Q: What does PBE give for Au₆NaRbS₄ [Cm]?
A: The harmonic mean of the directional hole effective masses is 1.885 m0.

Task: estimate the vdW-DF-C09 result for ZnCdMgO₃ [P2₁] (+1.5% isotropic strain within the (001) plane).
Answer: harmonic mean of the directional hole effective masses 0.697 m0

Q: What does mBJ give for Al₂InScN₄ [P2/m] (remark: doubtful)?
A: The harmonic mean of the directional hole effective masses is 0.628 m0.

Task: estimate the r²SCAN result for Al₃ScO₆ [Cm] (+3.6% biaxial strain parallel to (100), zero out-of-plane strain) (remark: doubtful).
Answer: harmonic mean of the directional hole effective masses 3.164 m0

Task: estimate the PBE result for GeC₇ [P4̄3m] (+1% isotropic strain within the (001) plane).
Answer: harmonic mean of the directional hole effective masses 0.347 m0, strain-induced change in total energy 2.489 meV/atom and average in-plane stress (tensile positive) 7.290 GPa

Task: estimate the PBE result for Mg4CBr4 [I4/mmm] (remark: doubtful).
Answer: harmonic mean of the directional hole effective masses 0.383 m0

Task: estimate the PBEsol result for K₂SbNbO₆ [P4/mmm] (remark: doubtful).
Answer: harmonic mean of the directional hole effective masses 1.221 m0

Task: estimate the PBEsol result for GaIn₄As₂P₃ [I4̄m2].
Answer: harmonic mean of the directional hole effective masses 0.067 m0

Q: What does r²SCAN give for NbTiBaLiO₆ [F4̄3m] (remark: doubtful)?
A: The harmonic mean of the directional hole effective masses is 1.446 m0.

Task: estimate the PBEsol result for ordered Sn₀.₅Si₀.₅O₂ [Imm2] (remark: doubtful).
Answer: harmonic mean of the directional hole effective masses 3.028 m0

Q: What does revPBE+SOC give for KMgYN2 [P-4m2] (remark: doubtful)?
A: The harmonic mean of the directional hole effective masses is 2.583 m0.

Q: What does r²SCAN give for alpha-SeBr (at 6 gigapascals)?
A: The harmonic mean of the directional hole effective masses is 0.522 m0.

Task: estimate the PBE result for Al₂YLaO₆ [I4̄2m] (+0.8% isotropic strain within the (001) plane) (remark: doubtful).
Answer: harmonic mean of the directional hole effective masses 1.140 m0

Task: estimate the r²SCAN result for a sheet of GeSb₂STe₃ (+3% in-plane uniaxial strain perpendicular to the shortest lattice vector) (remark: doubtful: the k-points may have missed a band edge, or a crossing of bands).
Answer: harmonic mean of the directional hole effective masses 0.302 m0

Q: What does mBJ give for Al₂GaB₂As₅ [Imm2] (uniaxially strained by -3% along [100], zero transverse strain)?
A: The harmonic mean of the directional hole effective masses is 0.298 m0.

Task: estimate the r²SCAN result for HfSiO₄ [R3̄m] (remark: doubtful).
Answer: harmonic mean of the directional hole effective masses 1.941 m0

Q: What does PBE+D3(BJ) give for Sc₂Sb₂Se₃Te₃ [Cm]?
A: The harmonic mean of the directional hole effective masses is 0.683 m0.

Task: estimate the PBE result for TiZrHf₂Ba₄O₁₂ [I4mm] (-0.5% [100] uniaxial strain) (remark: doubtful).
Answer: harmonic mean of the directional hole effective masses 1.245 m0

Task: estimate the PBE result for SiWO5 [I4mm] (at 6 GPa) (remark: doubtful).
Answer: harmonic mean of the directional hole effective masses 1.385 m0

Q: What does PBE give for ScInN2 [R-3m]?
A: The harmonic mean of the directional hole effective masses is 0.419 m0.

Task: estimate the revPBE+U+D4 result for ZnMg₂O₃ [P3̄m1] (+2% isotropic strain within the (0001) plane) (remark: doubtful).
Answer: harmonic mean of the directional hole effective masses 1.804 m0

Task: estimate the PBE result for Hf₂SrBaO₆ [P4/mmm] (at 5 gigapascals) (remark: doubtful).
Answer: harmonic mean of the directional hole effective masses 1.294 m0

Task: estimate the PBE result for ordered Hf₀.₇₅Ti₀.₂₅O₂ [Pmm2].
Answer: harmonic mean of the directional hole effective masses 1.701 m0

Task: estimate the revPBE+D3(BJ) result for Mg₃SSe₂ [I4̄m2] (remark: doubtful).
Answer: harmonic mean of the directional hole effective masses 0.649 m0

Task: estimate the PBE result for Ti₂CaBaO₆ [Amm2] (+2% isotropic strain within the (001) plane).
Answer: harmonic mean of the directional hole effective masses 1.361 m0, strain-induced change in total energy 9.198 meV/atom and average in-plane stress (tensile positive) 5.903 GPa

Q: What does GFN1-xTB (tight binding) give for Ti₃GeO₈ [Cmmm] (-2.4% isotropic strain within the (010) plane)?
A: The harmonic mean of the directional hole effective masses is 1.157 m0, the strain-induced change in total energy is 14.88 meV/atom and the average in-plane stress (tensile positive) is -11.24 GPa.

Task: estimate the LDA result for MoW₃S₄Se₄ [Pm].
Answer: harmonic mean of the directional hole effective masses 0.789 m0

Q: What does SCAN give for ordered MoS₁.₂₅Se₀.₇₅ [P3m1] (+2.4% isotropic strain within the (0001) plane) (remark: doubtful: the gap is so narrow that the bands may be inverted)?
A: The harmonic mean of the directional hole effective masses is 0.736 m0.

Q: What does PBE+D3(BJ) give for Mo₄S₃Se₂Te₃ [Pm] (+3% biaxial strain parallel to (001), zero out-of-plane strain)?
A: The harmonic mean of the directional hole effective masses is 0.990 m0, the strain-induced change in total energy is 21.57 meV/atom and the average in-plane stress (tensile positive) is 5.532 GPa.

Task: estimate the PBE result for Zr₂SrPbO₆ [P4/mmm] (remark: doubtful).
Answer: harmonic mean of the directional hole effective masses 1.845 m0

Task: estimate the PBEsol result for Li4TeO5 [P-1].
Answer: harmonic mean of the directional hole effective masses 2.323 m0

Task: estimate the revPBE result for SnTiPb₂O₆ [Pmm2] (+1.5% isotropic strain within the (100) plane) (remark: doubtful).
Answer: harmonic mean of the directional hole effective masses 0.686 m0